DFT results

MgRh$_{6}$Si$_{4}$ (space group P-6m2), neutral Rh vacancy (VRh) (4-fold site), 33-atom supercell
functional: mBEEF
DOS within ~0.4 eV of E$_{F}$: 0.339 states/eV per atom

FeRhAl$_{2}$ (space group P4/mmm), (110)-oriented surface, 4.1 Å slab
functional: r²SCAN
work function: 4.6 eV

Li$_{14}$Mn$_{2}$O$_{9}$ (space group P-3)
functional: PBEsol
maximum local spin moment: 3.784 μ_B

Hf2TiSe6, sheet
functional: r²SCAN
computed largest E$_{g}$ near the Fermi energy: 0.504 eV
computed occupied-unoccupied gap: 0.504 eV

Mg2VI6 (space group P-31m), sheet, 2 layers
functional: HSE06+D3
maximum local spin moment: 2.673 μ_B

KSrBr3 (space group R-3)
functional: rVV10
remark: doubtful: it includes the strain energy of another functional's geometry
ΔH$_{f}$: -2.2 eV/atom

BaRhTeO$_{6}$ (space group P312), (11-20)-oriented surface, 10.5 Å slab
functional: HSE06
computed E$_{g}$: 2.4 eV

CuGa$_{2}$AsSe$_{2}$ (space group I-4m2), substitutional Br on the Se site (BrSe), on 1 of 10 sublattice sites
functional: vdW-DF2
remark: doubtful: it includes the strain energy of another functional's geometry
substitution energy E$_{sub}$: 0.1 eV

MgSiO3 post-perovskite (space group Cmcm), Sb substituting for Mg, 1 in 12
functional: LMBJ
remark: doubtful
computed largest E$_{g}$ near the Fermi energy: 2.510 eV
experimental value: undoped MgSiO3 (enstatite, Pbca): band gap = 8.8 eV (300 K, normal-incidence specular reflectance)

Ru$_{2}$PtGa$_{3}$ (space group P4/mmm)
functional: rev-vdW-DF2
DOS within ~0.4 eV of E$_{F}$: 0.501 states/eV per atom

HfPtPb, (110) film, approx. thickness 11 Å, Sn instead of the outermost Pb
functional: PBEsol
average nearest-neighbor distance: 2.706 Å
thickness between the outermost atoms: 9.491 Å
nearest-neighbor distance between a substituted site and the rest of the film: 2.838 Å

CaSn2Te3 (space group P-3m1), (10-10) surface, 15.4 Å film
functional: r2SCAN+rVV10
surface formation energy: 0.5 J/m²